At the transition-state theory on ωB97M-V//r2SCAN+rVV10 level, the reaction O-H* + MoCp2H2 → O-MoH(C5H5)2* + H2 (MoCp2H2 = bis(cyclopentadienyl)dihydridomolybdenum) at a full inhibitor layer of bis(dimethylamino)dimethylsilane (bound by SiMe2(NMe2)2 + H* → SiC4H12N* + C2H7N; 2.1 per nm²) on a-SiO2 slab with 4.1 surface OH per nm² (supercell area 1.45 nm², p_gas = 10 Pa) (remark: not checked against measurements; one patch of a glass that a learned potential made; the separated products may be too high; the slab has a lower form; with estimated vibrations) shows a Arrhenius activation energy of desorption of the gaseous product (250 °C) of 0.16 eV and a log10 of the rate constant of desorption of the gaseous product in s⁻¹ (250 °C) of 10.8.